formula & space group & case & theory & remark & formation energy per atom [eV per atom] \\
\hline
WRh intermetallic & Pmma & - & DFT-r2SCAN & - & -0.16 \\
CoAl6 intermetallic & R-3m & ferromagnetically ordered & DFT-r2SCAN & doubtful: it includes the strain energy of another functional's geometry & -0.07 \\